## SrLaF5 in P4/mmm
EV93 results
calculated bandgap: 5.1 eV

## H4NBr phase III
LDA results
hole effective mass (harmonic mean over directions): 1.520 mₑ

## NaSi3Ge3 in Cmc2_1
HSE06 results
remark: doubtful: the cell and its end members may not have kept one structure
enthalpy of mixing ΔH_mix from the Cmcm end members NaSi6 and NaGe6: 21.10 meV/atom

## Ag3Cu7 in Pmmm
PET-OMAD-S (machine-learned potential) results
Voigt–Reuss–Hill shear modulus: 36.22 GPa
E_VRH: 99.92 GPa
elastic stiffness coefficient c11: 164.8 GPa
elastic stiffness coefficient c12: 114.0 GPa
elastic stiffness coefficient c13: 134.2 GPa
elastic stiffness coefficient c33: 148.2 GPa

## MgPtSn in P-62m, Al substituting for Pt (next to 3 Mg and 6 Sn), 1 in 9
LDA results
density of states within about 0.4 eV of the Fermi energy: 0.349 states/eV per atom

## CaZn3Ge2 in C2/m
vdW-DF3-opt2 results
density of states within about 0.4 eV of the Fermi energy: 0.244 states/eV per atom

## V6MoAl in Amm2, gallium-on-aluminum substitution (Ga_Al), site fraction 1/4
HISS results
density of states within about 0.4 eV of the Fermi energy: 0.623 states/eV per atom

## La3RhAl3Sn2 in P-62m, (10-10) surface, 6.4 Å film
HSE06 results
density of states within about 0.2 eV of the Fermi energy: 0.562 states/eV per atom

## InGa2Te3, neutral gallium-on-tellurium antisite defect (GaTe) (site 6 of 6) in a sheet, 36-site supercell
PBEsol results
remark: doubtful
net μ_spin per cell: 0.500 Bohr magnetons
highest spin magnetic moment among all atomic sites: 0.057 Bohr magnetons

## Y2Co3Al in R-3m
PBEsol results
E_form: -0.3 eV atom⁻¹

## Ti4GaC2S(11-20) in P-6m2, 7.8 Å thick layer
LDA results
remark: doubtful: it includes the strain energy of another functional's geometry
surface formation energy: 2.7 J/m²

## CaYSe2 in P4/mmm, zirconium-on-calcium substitution (ZrCa), site fraction 1/8
r²SCAN results
density of states within about 0.4 eV of the Fermi energy: 0.339 states/eV per atom

## Au4Ag3Cd2 in C2/m
HSE06 results
E_form: -0.1 eV atom⁻¹

## SrPdZnSn2(100) in P4/nmm, 9.1 Å thick layer
r²SCAN results
surface formation energy: 0.8 J/m²

## NaRaIrH6 in F-43m
HSE06 results
remark: doubtful
hole effective mass (harmonic mean over directions): 5.216 mₑ

## In3GaPSb3(010) in Cm, 8.8 Å thick layer
HSE06 results
calculated bandgap: 1.4 eV